## CrRh6Pd (P4/mmm, tetragonal)
TASK results
remark: doubtful
D(E) averaged from about 0.4 eV below to about 0.4 eV above E_F: 1.059 states/eV per atom
spin polarization P close to the Fermi level: -23.89 %
max. atomic spin moment m_s: 3.297 μB

## Sc10Ga3Bi3 (P-62m, hexagonal), O_i^0, supercell size: 32 atoms
SOGGA results
D(E) averaged from about 0.4 eV below to about 0.4 eV above E_F: 0.754 states/eV per atom

## D019 Ti3Sn (P63/mmc, hexagonal), Pt_Sn, doped with 16.7% platinum
HSE06 results
remark: doubtful: the average over energy may be far from the value at the Fermi level itself, and can even change the other way
D(E) averaged from about 0.4 eV below to about 0.4 eV above E_F: 0.681 states/eV per atom

## Ca2Pt6Si3 (P31m, trigonal), Si_Pt^0 (10-fold site), supercell size: 33 atoms
PBEsol results
D(E) averaged from about 0.4 eV below to about 0.4 eV above E_F: 0.426 states/eV per atom

## Hf2Ta4SiGe3 (Amm2, orthorhombic)
AM05 results
D(E) averaged from about 0.4 eV below to about 0.4 eV above E_F: 0.333 states/eV per atom

## Au9Ag2Sn (P4/mmm)
HSE06 results
D(E) averaged from about 0.4 eV below to about 0.4 eV above E_F: 0.276 states/eV per atom

## La3TiSb5 (P63/mcm, hexagonal)
HSE06 results
D(E) averaged from about 0.4 eV below to about 0.4 eV above E_F: 0.243 states/eV per atom

## Sc3ZnO (P63/m), F substituting for O, 1 in 6
HSE06 results
D(E) averaged from about 0.4 eV below to about 0.4 eV above E_F: 0.723 states/eV per atom

## Ga4NP2Sb (Pmm2, orthorhombic)
r2SCAN results
D(E) averaged from about 0.4 eV below to about 0.4 eV above E_F: 0.114 states/eV per atom

## Hf4Zr2GaBi2 (Amm2)
HSE12s results
D(E) averaged from about 0.4 eV below to about 0.4 eV above E_F: 0.317 states/eV per atom
ΔH_mix relative to Hf6GaBi2 (P-62m) and Zr6GaBi2 (P-62m): -27.87 meV/atom

## 1T-PtSe2, B_Pt, substitution level 1/9
HSE06 results
D(E) averaged from about 0.4 eV below to about 0.4 eV above E_F: 0.155 states/eV per atom

## Fe4CoNi11 (P4/mmm, tetragonal)
HSE06 results
D(E) averaged from about 0.4 eV below to about 0.4 eV above E_F: 0.208 states/eV per atom
spin polarization P close to the Fermi level: -13.93 %
max. atomic spin moment m_s: 3.524 μB

## Al2Ga2N2PSb (Amm2, orthorhombic)
rMGGAC results
D(E) averaged from about 0.4 eV below to about 0.4 eV above E_F: 0.126 states/eV per atom

## Ti3TaSn2 (P-3m1, trigonal)
optB88-vdW results
D(E) averaged from about 0.4 eV below to about 0.4 eV above E_F: 0.854 states/eV per atom

## NbPtB (Cmcm, orthorhombic), Ga_B, substitution level 1/10
HSE06 results
D(E) averaged from about 0.4 eV below to about 0.4 eV above E_F: 0.305 states/eV per atom

## TaWS4 (Pmmn, orthorhombic)
rev-vdW-DF2 results
D(E) averaged from about 0.4 eV below to about 0.4 eV above E_F: 0.449 states/eV per atom

## Ba2MgAu4Si3 (P-4m2, tetragonal), N_i^0, supercell size: 40 atoms
HSE06 results
D(E) averaged from about 0.4 eV below to about 0.4 eV above E_F: 0.302 states/eV per atom

## HfTi4Se8Te2 (P-3m1, trigonal), Zr_Ti (site 1 of 2), substitution level 1/12
r2SCAN+D3(BJ) results
D(E) averaged from about 0.4 eV below to about 0.4 eV above E_F: 0.361 states/eV per atom

## Zr9Mo3PdRh5 (P-31m), close pair
r2SCAN results
D(E) averaged from about 0.4 eV below to about 0.4 eV above E_F: 0.579 states/eV per atom
pair interaction energy (negative = attractive): -0.009 eV

## MgLaPt (P4/nmm, tetragonal), Au_Pt, substitution level 1/8
optB88-vdW results
D(E) averaged from about 0.4 eV below to about 0.4 eV above E_F: 0.731 states/eV per atom

## Sc2RuCo (P4/mmm, tetragonal)
PBEsol results
D(E) averaged from about 0.4 eV below to about 0.4 eV above E_F: 0.746 states/eV per atom

## Pd5HgAs (P4/mmm, tetragonal), Hg_Pd^0 (11-fold site), supercell size: 28 atoms
r2SCAN+D3(BJ)-ATM results
D(E) averaged from about 0.4 eV below to about 0.4 eV above E_F: 0.284 states/eV per atom

## Sc3TiFe8 (R3m), neutral Sc vacancy (next to 12 Fe, 1 Sc and 3 Ti), 36-atom cell
PBEsol results
remark: doubtful
D(E) averaged from about 0.4 eV below to about 0.4 eV above E_F: 0.888 states/eV per atom
spin polarization P close to the Fermi level: -1.12 %
total spin magnetic moment of the cell: 29.98 μB
max. atomic spin moment m_s: 1.712 μB

## Hf4Bi2SbP (P-3m1, trigonal)
PBEsol results
D(E) averaged from about 0.4 eV below to about 0.4 eV above E_F: 0.307 states/eV per atom

## LaAu9Bi2 (C2/m, monoclinic), As_Bi, substitution level 1/6
r2SCAN results
D(E) averaged from about 0.4 eV below to about 0.4 eV above E_F: 0.389 states/eV per atom

## D022 TaAl3 (I4/mmm, tetragonal), Ag_Ta, substitution level 1/9
HSE06 results
D(E) averaged from about 0.4 eV below to about 0.4 eV above E_F: 0.163 states/eV per atom

## alpha-MoB2 (P6/mmm, hexagonal), Pd_Mo, doped with 4.17% palladium
HSE12 results
D(E) averaged from about 0.4 eV below to about 0.4 eV above E_F: 0.272 states/eV per atom

## Pt4Cu5Ge (P-1, triclinic), V_Pt^0 (next to 8 Cu, 1 Ge and 3 Pt), supercell size: 30 atoms
PBEsol results
D(E) averaged from about 0.4 eV below to about 0.4 eV above E_F: 0.364 states/eV per atom

## Nb9AlB17 (Cm), middle pair
r2SCAN results
D(E) averaged from about 0.4 eV below to about 0.4 eV above E_F: 0.336 states/eV per atom
pair interaction energy (negative = attractive): -0.470 eV

## HfTa2Nb2 (R-3m, rhombohedral), Ta_Hf^0, supercell size: 35 atoms
HSE06 results
D(E) averaged from about 0.4 eV below to about 0.4 eV above E_F: 1.091 states/eV per atom

## RhAl5 (I4/mcm, tetragonal)
r2SCAN+SOC results
D(E) averaged from about 0.4 eV below to about 0.4 eV above E_F: 0.295 states/eV per atom

## D019 MoCo3, Re_Mo, substitution level 1/6
HISS results
D(E) averaged from about 0.4 eV below to about 0.4 eV above E_F: 0.412 states/eV per atom
spin polarization P close to the Fermi level: 3.96 %
total spin magnetic moment of the cell: 35.31 μB
max. atomic spin moment m_s: 1.988 μB